Compound & System & Theory & Remark & Quadrupole coupling C_Q of ¹⁷O [MHz] \\
\hline
amorphous InGaZnO4 (cooled at 3 K/ps) & O atom (bonded to 1 In, 1 Ga and 1 Zn at 1.81 to 2.18 Å), defect-free, quenched sample 2 & r2SCAN with semicore states & such values missed their lab check; a learned potential made the glass; the sign means little, as η is near 1 & 3.18 \\